La2PdCuGe2 (P-6m2), +2.4% uniaxial strain along [1-100] | DFT-r2SCAN | volume: 22.9 Å³ per atom
In3CuBa (I-4m2) | DFT-PBEsol | volume: 26.1 Å³ per atom